Calculated properties

| Formula | System | Functional | Remark | Result |
|---|---|---|---|---|
| otherwise adsorbate-free GaP(110) | reaction PH2* + H* → PH* + H2(g) (elimination from an adsorbed fragment; the group's H leaves with the other site's H, and its P atom bonds to that site) at two bonded surface atoms (Ga-PH2 and P-H), lateral cell size 1.25 nm² | HSE06-D3(BJ)//r2SCAN+rVV10 | its k-points omit Γ, so the gap may be too wide; the surface rearranged as it relaxed | calculated thin-slab band gap with surface states for the starting surface 2.38 eV; slab HOMO energy vs. vacuum before reaction -6.04 eV; lowest unoccupied orbital energy of the unreacted slab on the vacuum scale -3.66 eV |
| Si(110), with one H on each top Si atom | etch step H(g) → H (on the site's neighbour Si), with the surface's Si-Si parted (the first reaction of H• near the Si-Si chain bond of (*Si)(*SiH)2SiH), 1.25 nm² cell | HSE06-D3(BJ)//r2SCAN+rVV10 | its k-points omit Γ, so the gap may be too wide | calculated electronic band gap of the thin slab prior to the step, with surface states included 2.51 eV; slab HOMO energy vs. vacuum before the reaction step -5.54 eV; slab conduction band minimum (CBM) including surface states, relative to vacuum, before reaction -3.03 eV; calculated electronic gap of the thin slab model with surface-bound products, counting surface states 1.48 eV |
| α-cristobalite SiO2(101) surface with 4.9 single silanol groups/nm² | reaction O-H* + SnMe4 → O-SnMe3* + CH4 (first ligand exchange), lateral cell size 1.63 nm² | HSE06-D3(BJ)//r2SCAN+rVV10 | - | calculated thin-slab band gap with surface states for the starting surface 7.75 eV; slab HOMO energy vs. vacuum before reaction -9.19 eV; lowest unoccupied orbital energy of the unreacted slab on the vacuum scale -1.44 eV; calculated transition-state bandgap of the thin slab with surface states included 6.27 eV; calculated E_LUMO − E_HOMO of the thin slab after the step (surface states counted, any volatile product removed) 6.49 eV; top of the slab's occupied states referenced to vacuum after the step once any gaseous product has left -7.57 eV |
| Si0.5Ge0.5(100), with OH on each dimer's Si and H on its Ge, on alternate sides of the row | etch step (*Ge)2(*GeH)Si(OH) + H2O(g) → (*Ge)(*GeH)Si(OH)2 + *GeH (H2O breaking the Si-Ge back bond), at the Si that starts bonded to O at 1.66, Ge at 2.38, Ge at 2.39 and Ge at 2.46 Å, whose 2.39 Å bond breaks, 1.22 nm² cell | HSE06-D3(BJ)//r2SCAN+rVV10 | its k-points omit Γ, so the gap may be too wide; one random arrangement of the alloy | calculated electronic band gap of the thin slab prior to the step, with surface states included 1.89 eV; slab HOMO energy vs. vacuum before the reaction step -4.99 eV; slab conduction band minimum (CBM) including surface states, relative to vacuum, before reaction -3.10 eV; calculated transition-state bandgap of the thin slab with surface states 1.61 eV; calculated electronic gap of the thin slab model with surface-bound products, counting surface states 1.99 eV |
| β-Si3N4(0001) with 6.0 OH and 6.0 NH per nm² | etch step (*N)SiF3 + HF(g) → *NH + SiF4(g) (HF breaking the last Si-N back bond, with a neighbouring group of the surface as the proton's relay; once the site has reacted with 2 HF), 1.50 nm² cell | HSE06-D3(BJ)//r2SCAN+rVV10 | one edge is a state of the slab's back; the surface is metastable, as it has a lower form | calculated electronic band gap of the thin slab prior to the step, with surface states included 5.02 eV; slab HOMO energy vs. vacuum before the reaction step -7.11 eV; slab conduction band minimum (CBM) including surface states, relative to vacuum, before reaction -2.10 eV; calculated post-step slab gap (thin slab, incl. surface states, free of gaseous products) 5.05 eV; top of the slab's occupied states relative to vacuum at the end of the step, with any evolved gas removed -6.52 eV; lowest unoccupied energy level of the slab relative to vacuum after the reaction step and removal of any gaseous product -1.47 eV |
| Ge(111) with a monolayer of H (one on each outermost Ge atom) | etch step (*Ge)GeF3 + H2O(g) → *GeH + GeF3(OH)(g) (H2O breaking the last Ge-Ge back bond; once the site has reacted with 2 HF), 1.25 nm² slab model | HSE06-D3(BJ)//r2SCAN+rVV10 | its k-points omit Γ, so the gap may be too wide; may include the relief of strain in an etched pit | calculated post-step slab gap (thin slab, incl. surface states, free of gaseous products) 1.90 eV; top of the slab's occupied states relative to vacuum at the end of the step, with any evolved gas removed -4.89 eV; lowest unoccupied energy level of the slab relative to vacuum after the reaction step and removal of any gaseous product -3.00 eV |
| fluorinated wurtzite ZnO(0001), with 5.6 bridging F per nm² | etch step *ZnF + HF(g) → *ZnF-F + H (on 1 O), where F is shared with Zn and Zn (HF splitting its H-F bond), at a site with one Zn that starts bonded to O at 1.93, O at 1.93, O at 1.94 and F at 2.07 Å, 1.08 nm² cell | HSE06-D3(BJ)//r2SCAN+rVV10 | the polar slab has an unscreened field | calculated electronic band gap of the thin slab prior to the step, with surface states included 2.91 eV; slab HOMO energy vs. vacuum before the reaction step -7.64 eV; slab conduction band minimum (CBM) including surface states, relative to vacuum, before reaction -4.73 eV; calculated transition-state bandgap of the thin slab with surface states 2.93 eV; calculated electronic gap of the thin slab model with surface-bound products, counting surface states 2.93 eV |
| hydroxylated α-Al2O3(0001), with 15.3 bridging OH per nm² | reaction O-Zr(NEtMe)3* + H2O → O-Zr(NEtMe)2(OH)* + HNEtMe (co-reactant's ligand exchange; following O-H* + Zr(NEtMe)4 → O-Zr(NEtMe)3* + HNEtMe; the grafted Zr is bonded to one O and two OH of the surface), 1.37 nm² cell | HSE06-D3(BJ)//r2SCAN+rVV10 | - | calculated thin-slab band gap with surface states for the starting surface 4.26 eV; slab HOMO energy vs. vacuum before reaction -5.14 eV; lowest unoccupied orbital energy of the unreacted slab on the vacuum scale -0.87 eV; calculated E_LUMO − E_HOMO of the thin slab after the step (surface states counted, any volatile product removed) 4.27 eV; top of the slab's occupied states referenced to vacuum after the step once any gaseous product has left -5.32 eV; slab LUMO energy relative to vacuum after the reaction step (any gaseous product removed) -1.05 eV |